{"compound": "thermal ALD of Ru on Ru(0001) from Ru(acac)3, then N2H4", "system": "doses: 10 Pa for 2 s then 100 Pa for 10 s, with 5 s purges, acac: acetylacetonate", "method": "a mean-field microkinetic model on RPBE//rev-vdW-DF2 (worse than guessing on published processes)", "remark": "this model missed its lab check; the model has no sink for the precursor's carbon, so any that stays limits growth; no growth of Ru; that may be false, as this functional puts deposition too far uphill", "net GPC (Ru, 100 °C) [atoms/nm²]": 0.00, "net GPC (Ru, 200 °C) [atoms/nm²]": 0.00, "net GPC (Ru, 300 °C) [atoms/nm²]": 0.00, "net GPC (Ru, 400 °C) [atoms/nm²]": 0.00}
{"compound": "thermal ALD of RuSi on Ru/Si-terminated CsCl-type RuSi(110) from Ru(C6H6)(chd), then SiH2I2", "system": "doses: 10 Pa for 2 s then 100 Pa for 10 s, with 5 s purges, chd: 1,3-cyclohexadiene", "method": "a mean-field microkinetic model on optB88-vdW//rev-vdW-DF2 (worse than guessing on published processes)", "remark": "this model missed its lab check; growth from the precursor alone may be false; the model has no sink for the precursor's carbon, so any that stays limits growth; some by-products' volatility is assumed; self-limited growth, off the film's composition, with solid C favoured", "net GPC (Ru, 400 °C) [atoms/nm²]": 1.9, "net GPC (Si, 400 °C) [atoms/nm²]": 2.9}